[DFT-r2SCAN] ZnPtAsO6 (space group P-31c): average volume per atom = 10 Å^3/atom
[r2SCAN+rVV10] Pt₂SbTe (space group R3m): average volume per atom = 22 Å^3/atom